Simulation summary

| Formula | Symmetry | Case | Theory | Remark | Result | measured |
|---|---|---|---|---|---|---|
| HfZr2N3 (hafnium zirconium nitride) | #164 | - | LDA | - | D(E) averaged from about 0.4 eV below to about 0.4 eV above E_F 0.303 states/eV per atom | - |
| ordered In0.25Ga0.75As0.5Sb0.5 | #42 | - | PBE | - | incompressibility 49 GPa | - |
| ordered Hg0.5Zn0.5S(11-20) slab | #156 | 7.9 Å thick film | PBE | - | ionization energy 5.9 eV | - |
| Au-Sn compound AuSn3 | #123 | (110) surface, 6.3 Å thick film | LDA | - | work function 4.4 eV | - |
| face-centered cubic magnesium | - | V_Mg^0 center, 36-atom supercell, referenced to the pure elements | vdW-DF2 | doubtful: it includes the strain energy of another functional's geometry | formation energy E_f 0.6 eV | Mg (hcp, P63/mmc): vacancy formation energy 0.79 eV |
| ordered Si0.125Ge0.875 | #156 | - | PBEsol | - | calculated gap between the highest occupied and lowest unoccupied levels 0.017 eV | - |
| La-Ag-Sn compound La3Ag4Sn4 | #12 | Ba_La center (6-fold site), 1 in every 9 substituted | PBEsol | - | substitution energy 0.7 eV | - |
| theta-alumina(100) slab | #12 | 17.4 Å thick film | HSE06@PBE | - | calculated min. direct gap 6.265 eV | bulk Al2O3 (hR10, R-3c): band gap 8.7 eV (ceramic, >99% purity) |
| LiAg3Mg2C4O12 | #1 | - | HSE06@PBE | - | calculated bandgap 3.6 eV | - |
| MoSeTe | #156 | two-dimensional (2D) nanosheet, 1-layer slab | HSE06 | doubtful | ionization energy 5.9 eV | - |
| Pt-Al compound Pt3Al | #221 | (111) surface, 4.5 Å thick film | PBE | doubtful: it includes the strain energy of another functional's geometry | surface energy per unit area 1.8 J m⁻² | - |
| KPd2O3 (potassium palladium oxide) | #166 | Ba_K center, 1 in every 8 substituted | r²SCAN+rVV10 | - | M_tot per cell 1 μ_B; highest spin magnetic moment among all atomic sites 0.501 μ_B | - |